First-principles data

| Compound | Symmetry | Case | Method | Remark | Result | observed |
|---|---|---|---|---|---|---|
| Pb3Zr2TiO9 | Pm, No. 6 | - | LDA+U | - | hole mass (harmonic mean over directions) 0.522 m_e | - |
| C5SiN8 | I-4, No. 82 | - | GLLB-SC | - | hole mass (harmonic mean over directions) 1.990 m_e | - |
| M'-yttrium orthotantalate | - | - | r2SCAN | - | hole mass (harmonic mean over directions) 1.919 m_e | - |
| Cu2ZnTiSe4 | I-42m | - | PBE | - | hole mass (harmonic mean over directions) 1.490 m_e | - |
| MgCdHgSe3 | P3m1, No. 156 | +0.8% biaxial strain in the (11-20) plane | PBEsol+D3(BJ) | - | hole mass (harmonic mean over directions) 0.140 m_e | - |
| GeTi3O8 | P312, No. 149 | -3% uniaxial strain along [0001] | r2SCAN | doubtful | hole mass (harmonic mean over directions) 2.628 m_e | - |
| dicopper sulfide (Cu2S) | P4_32_12, No. 96 | +1% uniaxial strain along [110], other dimensions held | PBEsol | doubtful | hole mass (harmonic mean over directions) 0.954 m_e | unstrained Cu2S (chalcocite, P21/c): hole mass = 1.5 m_e (approximate) |
| YGaAl2N4 | Cm, No. 8 | - | r2SCAN+rVV10 | - | hole mass (harmonic mean over directions) 1.659 m_e | - |
| silver plumbite (Ag2PbO2) | C2/c, No. 15 | - | PBE | doubtful | hole mass (harmonic mean over directions) 1.043 m_e | - |
| Cu2WS2Se2 | - | two-dimensional crystal | LDA | - | hole mass (harmonic mean over directions) 0.500 m_e | - |
| ZrSnCl6 | P-31m, No. 162 | - | rev-vdW-DF2 | - | hole mass (harmonic mean over directions) 0.751 m_e | - |
| Bi4S3Te3 | - | sheet, +3% uniaxial strain in its plane, at right angles to a shortest lattice vector | PBEsol | - | hole mass (harmonic mean over directions) 0.641 m_e; energy relative to the unstrained cell 4.152 meV/atom; uniaxial stress, positive in tension 1.593 N/m | - |
| MgSnSe2 | P4/nmm, No. 129 | - | r2SCAN | - | hole mass (harmonic mean over directions) 0.860 m_e | - |
| cotunnite-type SrH2 | Pnma | -2.4% biaxial strain in the (001) plane | TPSS | - | hole mass (harmonic mean over directions) 3.006 m_e | - |
| TiWO5 | Pmc2_1, No. 26 | - | PBEsol | doubtful | hole mass (harmonic mean over directions) 3.685 m_e | - |
| Hf2ZrO6 | P-3m1, No. 164 | - | optB88-vdW | - | hole mass (harmonic mean over directions) 0.731 m_e | - |
| ordered GaP0.6As0.4 | Cm, No. 8 | - | PBEsol | - | hole mass (harmonic mean over directions) 0.157 m_e | - |
| YAgSTe | Pmm2, No. 25 | -1% biaxial strain in the (001) plane | PBEsol | doubtful: the gap is so narrow that the bands may be inverted | hole mass (harmonic mean over directions) 0.719 m_e | - |
| lithium calcium orthosilicate (Li2CaSiO4) | P3_121, No. 152 | +2.4% uniaxial strain along [0001], other dimensions held | PBEsol | doubtful | hole mass (harmonic mean over directions) 4.360 m_e | - |
| ZrWO5 | Pmm2, No. 25 | at 10 GPa | PBE | doubtful | hole mass (harmonic mean over directions) 1.222 m_e | - |
| InGa2Sb3 | I-4m2, No. 119 | - | r2SCAN | doubtful: the gap is so narrow that the bands may be inverted | hole mass (harmonic mean over directions) 0.043 m_e | - |
| BaPbTi2O6 | Pm, No. 6 | -1.5% biaxial strain in the (001) plane, other dimensions held | PBEsol | - | hole mass (harmonic mean over directions) 0.578 m_e; energy relative to the unstrained cell 6.926 meV/atom; mean in-plane stress, positive in tension -5.855 GPa | - |
| SnPb3O4 | I4mm, No. 107 | -2.4% biaxial strain in the (001) plane | rev-vdW-DF2 | - | hole mass (harmonic mean over directions) 1.514 m_e; energy relative to the unstrained cell 9.350 meV/atom; mean in-plane stress, positive in tension -3.129 GPa | - |
| copper monochloride (CuCl) | - | two-dimensional crystal | GFN1-xTB (tight binding) | - | hole mass (harmonic mean over directions) 7.564 m_e | - |
| NaLaHf2O6 | P4/mmm, No. 123 | at 6 GPa | PBE | doubtful | hole mass (harmonic mean over directions) 1.652 m_e | - |
| alpha-trilithium hexahydroaluminate | - | +3% uniaxial strain along [0001] | AM05 | - | hole mass (harmonic mean over directions) 0.962 m_e | - |
| tetragonal bismuth(III) oxybromide | P4/nmm, No. 129 | +1.5% uniaxial strain along [100], other dimensions held | optB88-vdW | doubtful | hole mass (harmonic mean over directions) 1.323 m_e | - |
| YGa2AlN4 | Pm, No. 6 | - | PBE | - | hole mass (harmonic mean over directions) 2.947 m_e | - |
| rock-salt silver monochloride | Fm-3m, No. 225 | +2.4% biaxial strain in the (111) plane, other dimensions held | GFN1-xTB (tight binding) | doubtful | hole mass (harmonic mean over directions) 0.992 m_e | - |
| ordered AlP0.75Sb0.25 | Cm, No. 8 | +3.6% shear strain between [010] and [001] | LAK | doubtful | hole mass (harmonic mean over directions) 0.312 m_e | - |
| B4N3P | R-3m, No. 166 | - | r2SCAN+D3(BJ) | doubtful | hole mass (harmonic mean over directions) 1.030 m_e | - |
| lutetium orthoniobate (LuNbO4) | P-4m2, No. 115 | - | rSCAN | - | hole mass (harmonic mean over directions) 1.476 m_e | - |